DFT results

Within PBEsol on r²SCAN+rVV10 geometries, a ferroelectric o-phase (Pca21) Hf0.5Zr0.5O2 (111) layer between two grounded Ru (0001) contacts (6 cation planes thick, ordered alloy, hcp Ru strained to fit the film, abrupt single-domain model, polarization counted from cubic fluorite, with 1 O removed for each outermost cation at its top interface, polarized away from the top interface) (remark: not checked against measurements) is found to have a change in electron barrier height at the top interface relative to the stoichiometric interface of -0.24 eV.
Within TASK on r²SCAN+rVV10 geometries, a ferroelectric o-phase (Pca21) Hf0.5Zr0.5O2 (001) layer between two grounded Mo (110) contacts (single-domain ordered alloy 8 cation planes thick, atomically sharp interfaces, body-centered cubic molybdenum strained to the film, top contact with yttrium replacing every outermost cation and 1/2 oxygen removed per replaced cation, polarization measured from cubic fluorite and directed toward that contact) (remark: not checked against measurements) is found to have a change in electron barrier height at the top interface relative to the stoichiometric interface of -0.66 eV.
Within LDA on r²SCAN+rVV10 geometries, a ferroelectric o-phase (Pca21) Hf0.5Zr0.5O2 (001) layer between two grounded W (110) contacts (8 cation planes thick, ordered alloy, bcc W strained to fit the film, abrupt single-domain model, polarization counted from cubic fluorite, with 1 O removed for each outermost cation at its top interface, polarized away from the top interface) (remark: not checked against measurements) is found to have a change in electron barrier height at the top interface relative to the stoichiometric interface of -0.12 eV.